Calculated properties

| compound | space group | system | method | remark | result |
|---|---|---|---|---|---|
| Li2CuSbS4 | Pc, #7 | ε_biax = -1% in the (001) plane | Hartree-Fock | - | calculated direct gap E_g,dir 8.979 eV |
| monoclinic Ba2BiTaO6 | - | -3% uniaxial strain parallel to [010] | hybrid DFT (HSE06) | - | electron effective mass 0.49 m0 |
| T′-type La3Ni2O6 | - | at a pressure of 2 GPa | BEEF-vdW | - | density of states within about 0.4 eV of the Fermi energy 0.451 states/eV per atom |
| NbSe | P4/nmm | - | hybrid DFT (HSE06) | - | density of states within about 0.2 eV of the Fermi energy 0.619 states/eV per atom |
| ThCr2Si2-type NpCo2Si2 | - | - | OFR2 | not the ground state | volume 14.2 Å³/atom |
| Zr2PdLi3Al2 | P3m1 | - | r2SCAN+rVV10 | - | ΔH_f -0.14 eV per atom |
| In5Ga3Bi8 | C2/m, #12 | - | DFT (PBEsol) | without LO-TO splitting | highest optical phonon frequency at Γ 138 cm-1 |
| Tl2SbBi | F-43m, #216 | - | DFT (PBEsol) | - | density of states within about 0.4 eV of the Fermi energy 0.216 states/eV per atom; energy relative to the P-4m2 ordering 0.545 meV/atom |